Computed values

Q: What does r²SCAN+rVV10 give for the reaction O-H* + Hf(NMe2)4 → O-Hf(NMe2)3* + HNMe2 (Hf(NMe2)4 = tetrakis(dimethylamido)hafnium) at a full inhibitor layer of 1,3-dimethylimidazol-2-ylidene (bound by IMe + H* → C5H9N2*; 0.8 per nm²) on a-HfO2 with an OH site density of 6.7 sites/nm² (in-plane cell area 1.19 nm²) (remark: one patch of a glass that a learned potential made)?
A: The Bader charge of the reacting O atom at the transition state is -1.36 e, the Bader charge of the reacting H atom at the transition state is 0.57 e, the Bader charge of the reacting Hf atom at the transition state is 2.53 e and the Bader charge of the reacting N atom at the transition state is -1.23 e.

Task: estimate the B2GP-PLYP-D3(BJ)//ωB97X-D3(BJ) result for the gas-phase dissociative ionization e⁻ + Pt(CO)3 → Pt(CO)2⁺ + CO + 2 e⁻ (remark: not checked against measurements).
Answer: thermochemical threshold energy at 0 K 10.16 eV

Task: estimate the HSE06 on r²SCAN geometries result for the coherent twin boundary on (111) in GaAs (F-43m) (a rotation twin, under 3% compressive strain along the plane's normal, counting the work against that constant stress).
Answer: step in an electron's potential energy across the fault (going towards the cation face) 0.002 eV

Q: What does r²SCAN+rVV10 give for iPrOH adsorbed on dried amorphous SiO2, with strained, exposed Si and 1.4 free OH per nm² (undissociated, 0.69 molecules/nm²) (remark: one small patch, and a learned potential made the glass; the surface is metastable, as it has a lower form; at best metastable, as a reacted form is lower in r2SCAN+rVV10)?
A: The net Bader charge on the adsorbate is 0.04 e and the vacuum level shift on adsorption is -1.09 eV.